Simulation summary

formula, symmetry, case, theory, remark, result
hexagonal Ba1 H1 I1 Te1, P6_3mc, -, PBEsol+D3(BJ), -, mean electron effective mass 0.70 electron masses
trigonal Cd1 Se1 Te1 Zn1, P3m1, -, PET-OMat-S (machine-learned potential), -, volume 29.7 Å³ per atom
BaPbMnO4, I4mm, -, MACE-MPA-0 (machine-learned potential), -, highest zone-centre vibration of the computed cell 453.8 cm⁻¹
triclinic C7H5Br2NO2, P-1, -, r²SCAN+D3(BJ), -, hole mass (harmonic mean over directions) 2.791 m_e
orthorhombic Al1 Ge1 O5 Y1, Pbam, sheared by +2.25% between the [100] and [001] axes, DFT-PBEsol, -, energy relative to the unstrained cell 1.783 meV/atom; shear stress 2.406 GPa
orthorhombic Fe7 Pt1, Cmmm, "(010) biaxial strain, ε = -2%", DFT-PBEsol, -, net magnetic moment 2.04 μB per atom
rhombohedral C1 Mo2 Sn1, R3m, -, r²SCAN+rVV10, doubtful: it includes the strain energy of another functional's geometry, formation energy 0.02 eV per atom
orthorhombic Ni5 Pt1 Si6, Pmm2, -, DFT-r2SCAN, -, volume 12.0 Å³ per atom